{"compound": "Zn2SnO6C", "space_group": "P-1", "method": "r2SCAN+rVV10", "mass per unit volume [g/cm3]": 5.08, "E_hull (compound itself excluded from the hull) [meV per atom]": 118, "cohesive energy per atom [eV/atom]": 4.78}
{"compound": "GaOs2Mn5", "space_group": "P-4m2", "method": "DFT (r2SCAN)", "net magnetization [μB per atom]": 0.6}
{"compound": "Fe6V11B2", "space_group": "Cmmm", "method": "DFT (r2SCAN)", "ΔEf [eV/atom]": -0.2}
{"compound": "NbRuSr2O6", "space_group": "P21/c", "method": "DFT (r2SCAN)", "ΔEf [eV/atom]": -2.7}